{"compound": "AlBaAs2O8", "space_group": "P-3m1, #164", "method": "GGA-PBEsol", "C33 [GPa]": 85.64, "C44 [GPa]": 17.11, "νH": 0.326, "longitudinal sound speed in the polycrystalline material [km/s]": 5.175, "polycrystalline transverse sound velocity [km/s]": 2.628, "θD^el [K]": 357.7}
{"compound": "Na2Cs2OIBr", "space_group": "I4mm, #107", "method": "GGA-PBEsol", "C33 [GPa]": 18.83, "C44 [GPa]": 1.73, "νH": 0.301}
{"compound": "PtSnTiTe6", "space_group": "P3m1, #156", "method": "HSE06+D3(BJ)", "C33 [GPa]": 65.82, "C44 [GPa]": 17.79, "νH": 0.316}
{"compound": "Ga2PdPt3Y2", "space_group": "P3m1, #156", "method": "GGA-PBEsol", "C33 [GPa]": 196.6, "C44 [GPa]": 50.33, "νH": 0.348, "longitudinal sound speed in the polycrystalline material [km/s]": 4.184, "polycrystalline transverse sound velocity [km/s]": 2.018, "θD^el [K]": 256.6}
{"compound": "AlGa2HgBa", "space_group": "I-4m2, #119", "method": "GGA-PBEsol", "C33 [GPa]": 98.44, "C44 [GPa]": 44.07, "νH": 0.235, "longitudinal sound speed in the polycrystalline material [km/s]": 3.751, "polycrystalline transverse sound velocity [km/s]": 2.207, "θD^el [K]": 256.6}
{"compound": "GaNb2SnSb2", "space_group": "P-4m2, #115", "method": "HSE", "C33 [GPa]": 282.3, "C44 [GPa]": 85.97, "νH": 0.222, "longitudinal sound speed in the polycrystalline material [km/s]": 5.397, "polycrystalline transverse sound velocity [km/s]": 3.227, "θD^el [K]": 391.1}
{"compound": "NiCo2YB", "space_group": "P4/mmm, #123", "method": "GGA-PBEsol", "C33 [GPa]": 354.0, "C44 [GPa]": 50.98, "νH": 0.304, "longitudinal sound speed in the polycrystalline material [km/s]": 6.143, "polycrystalline transverse sound velocity [km/s]": 3.257, "θD^el [K]": 473.3}
{"compound": "CsLiMnTe2", "space_group": "I-4m2", "method": "GGA-PBEsol", "remark": "not the ground state", "C33 [GPa]": 29.85, "C44 [GPa]": 13.40, "highest spin moment of any atom [μB]": 4.339, "νH": 0.243, "longitudinal sound speed in the polycrystalline material [km/s]": 2.848, "polycrystalline transverse sound velocity [km/s]": 1.660}
{"compound": "RuLaNAs", "space_group": "P4/nmm, #129", "method": "HSE", "C33 [GPa]": 337.1, "C44 [GPa]": 80.33, "νH": 0.275, "longitudinal sound speed in the polycrystalline material [km/s]": 5.874, "polycrystalline transverse sound velocity [km/s]": 3.271, "θD^el [K]": 421.3}
{"compound": "AlRbSi", "space_group": "P63/mmc, #194", "method": "LDA", "C33 [GPa]": 48.73, "C44 [GPa]": 14.13, "νH": 0.224, "longitudinal sound speed in the polycrystalline material [km/s]": 5.048, "polycrystalline transverse sound velocity [km/s]": 3.010, "θD^el [K]": 324.3}
{"compound": "AlMoV4", "space_group": "P4/mmm, #123", "method": "GGA-PBEsol", "C33 [GPa]": 278.6, "C44 [GPa]": 40.05, "νH": 0.359, "longitudinal sound speed in the polycrystalline material [km/s]": 6.349, "polycrystalline transverse sound velocity [km/s]": 2.977, "θD^el [K]": 417.6}
{"compound": "InLiCs2F6", "space_group": "P-3m1, #164", "method": "GGA-PBEsol", "C33 [GPa]": 69.56, "C44 [GPa]": 3.69, "νH": 0.334, "longitudinal sound speed in the polycrystalline material [km/s]": 2.763, "polycrystalline transverse sound velocity [km/s]": 1.378, "θD^el [K]": 174.9}
{"compound": "Cd2BaO3", "space_group": "P-3m1, #164", "method": "optPBE-vdW", "C33 [GPa]": 148.4, "C44 [GPa]": 34.76, "νH": 0.363, "longitudinal sound speed in the polycrystalline material [km/s]": 4.406, "polycrystalline transverse sound velocity [km/s]": 2.045, "θD^el [K]": 272.3}
{"compound": "Sn2TeS6", "space_group": "P-31m", "method": "rVV10", "C33 [GPa]": 31.15, "C44 [GPa]": 9.63, "νH": 0.276}
{"compound": "Mo3S3Se2Te", "space_group": "P3m1, #156", "method": "GFN1-xTB (tight binding)", "remark": "doubtful: it relaxed to a cell whose proportions differ from the given one's by over 8%", "C33 [GPa]": 97.50, "C44 [GPa]": 15.65, "νH": 0.271}
{"compound": "ReW2Ta2", "space_group": "I4mm, #107", "method": "GGA-PBEsol", "C33 [GPa]": 476.0, "C44 [GPa]": 125.4, "νH": 0.302, "longitudinal sound speed in the polycrystalline material [km/s]": 4.964, "polycrystalline transverse sound velocity [km/s]": 2.642, "θD^el [K]": 347.7}
{"compound": "GeSnS3Te", "space_group": "P3m1, #156", "method": "rVV10", "C33 [GPa]": 38.59, "C44 [GPa]": 7.76, "νH": 0.359}
{"compound": "Hf2SiC", "space_group": "P63/mmc", "method": "GGA-PBEsol", "C33 [GPa]": 310.1, "C44 [GPa]": 136.6, "νH": 0.232, "longitudinal sound speed in the polycrystalline material [km/s]": 5.459, "polycrystalline transverse sound velocity [km/s]": 3.226, "θD^el [K]": 430.1}
{"compound": "AlGaPd2Mg4", "space_group": "P-6m2, #187", "method": "GGA-PBEsol", "C33 [GPa]": 115.0, "C44 [GPa]": 45.98, "νH": 0.273, "longitudinal sound speed in the polycrystalline material [km/s]": 5.405, "polycrystalline transverse sound velocity [km/s]": 3.022, "θD^el [K]": 383.7}
{"compound": "Ba3Sb2", "space_group": "P-3m1, #164", "method": "rev-vdW-DF2", "C33 [GPa]": 33.15, "C44 [GPa]": 16.03, "νH": 0.302, "longitudinal sound speed in the polycrystalline material [km/s]": 2.992, "polycrystalline transverse sound velocity [km/s]": 1.593, "θD^el [K]": 148.4}
{"compound": "Ca3Si5", "space_group": "P-62m, #189", "method": "GGA-PBEsol", "C33 [GPa]": 101.1, "C44 [GPa]": 43.25, "νH": 0.179, "longitudinal sound speed in the polycrystalline material [km/s]": 6.434, "polycrystalline transverse sound velocity [km/s]": 4.021, "θD^el [K]": 474.9}
{"compound": "HfZr5C3N3", "space_group": "P3m1", "method": "GGA-PBEsol", "C33 [GPa]": 486.7, "C44 [GPa]": 120.1, "νH": 0.251, "longitudinal sound speed in the polycrystalline material [km/s]": 7.359, "polycrystalline transverse sound velocity [km/s]": 4.245, "θD^el [K]": 609.5}
{"compound": "Ga4InRhY", "space_group": "P4/mmm, #123", "method": "GGA-PBEsol", "C33 [GPa]": 171.4, "C44 [GPa]": 43.98, "νH": 0.284, "longitudinal sound speed in the polycrystalline material [km/s]": 4.607, "polycrystalline transverse sound velocity [km/s]": 2.529, "θD^el [K]": 317.4}
{"compound": "TiSrN2", "space_group": "R-3m, #166", "method": "LDA", "C33 [GPa]": 439.0, "C44 [GPa]": 133.9, "νH": 0.219, "longitudinal sound speed in the polycrystalline material [km/s]": 8.028, "polycrystalline transverse sound velocity [km/s]": 4.815, "θD^el [K]": 688.0}
{"compound": "HfNi2P2", "space_group": "I4/mmm", "method": "HSE", "C33 [GPa]": 315.0, "C44 [GPa]": 71.24, "νH": 0.339, "longitudinal sound speed in the polycrystalline material [km/s]": 5.673, "polycrystalline transverse sound velocity [km/s]": 2.801, "θD^el [K]": 401.9}
{"compound": "Nb2TiCN2", "space_group": "I4mm, #107", "method": "GGA-PBEsol", "C33 [GPa]": 649.9, "C44 [GPa]": 144.4, "Drude ħω_p (rms average over x, y and z) [eV]": 7.205, "free-carrier plasma energy in the ab plane [eV]": 8.476, "intraband plasma frequency ωp (E ∥ c) [eV]": 3.470, "(ρλ)_avg over directions [10⁻¹⁶ Ω m²]": 7.226}
{"compound": "AuBaO2", "space_group": "P63/mmc, #194", "method": "GGA-PBEsol", "C33 [GPa]": 97.52, "C44 [GPa]": 6.47, "νH": 0.402, "longitudinal sound speed in the polycrystalline material [km/s]": 3.141, "polycrystalline transverse sound velocity [km/s]": 1.272, "θD^el [K]": 151.7}
{"compound": "Cs3TeO3F3", "space_group": "R3", "method": "GGA-PBEsol", "C33 [GPa]": 34.71, "C44 [GPa]": 16.78, "νH": 0.347, "longitudinal sound speed in the polycrystalline material [km/s]": 3.019, "polycrystalline transverse sound velocity [km/s]": 1.461, "θD^el [K]": 176.4}
{"compound": "Cd2GeSiAs4", "space_group": "I-4", "method": "LDA", "C33 [GPa]": 89.21, "C44 [GPa]": 44.81, "νH": 0.289, "longitudinal sound speed in the polycrystalline material [km/s]": 4.533, "polycrystalline transverse sound velocity [km/s]": 2.469, "θD^el [K]": 285.2}
{"compound": "PtNb2", "space_group": "I4/mcm, #140", "method": "HSE", "C33 [GPa]": 469.8, "C44 [GPa]": 109.3, "νH": 0.303, "longitudinal sound speed in the polycrystalline material [km/s]": 5.576, "polycrystalline transverse sound velocity [km/s]": 2.962, "θD^el [K]": 379.5}
{"compound": "WRuTiN3", "space_group": "P-6, #174", "method": "GGA-PBEsol", "C33 [GPa]": 855.4, "C44 [GPa]": 23.66, "Drude ħω_p (rms average over x, y and z) [eV]": 3.619, "free-carrier plasma energy in the ab plane [eV]": 3.052, "intraband plasma frequency ωp (E ∥ c) [eV]": 4.544, "(ρλ)_avg over directions [10⁻¹⁶ Ω m²]": 13.50}
{"compound": "B3P2Bi", "space_group": "P3m1, #156", "method": "GGA-PBEsol", "C33 [GPa]": 310.0, "C44 [GPa]": 82.35, "νH": 0.209, "longitudinal sound speed in the polycrystalline material [km/s]": 6.531, "polycrystalline transverse sound velocity [km/s]": 3.963, "θD^el [K]": 538.2}